Calculated properties

We ran PET-OMat-S (machine-learned potential) on CoPd3S2Te2 in P3m1 and found that its maximum phonon frequency at Γ (simulation cell) is 200.5 cm⁻¹.